DFT results

1. Sr2Mg3As2O2 (No. 139): GGA-PBE (remark: doubtful: it includes the strain energy of another functional's geometry) formation energy -1.7 eV/atom
2. Zr3N2O3 (No. 36): GGA-PBE formation energy -2.6 eV/atom
3. HfTi3 (No. 47): PET-OMat-S (machine-learned potential) formation energy 0.1 eV/atom
4. SRO (No. 12): GGA-PBE formation energy -1.8 eV/atom